Nb_Hf in the TiN(001)/a-HfO₂/TiN(001) stack with 5.2 excess O per nm², 2.6 Å from the outermost electrode layer at interface 1, site with 1 N + 7 O nearest neighbours, areal density 8.6×10¹³ cm⁻² / LAK (remark: one site in one model) / electron transfer to the electrode from the defect (QTAIM/Bader), number of electrons: 0.34 / charge state of the Nb atom by Bader charge partitioning: 2.87 e